DFT results

We ran r²SCAN+rVV10 on Rb3UPu3S8 (R-3m) and found that its magnetic polarization J is 0.44 T.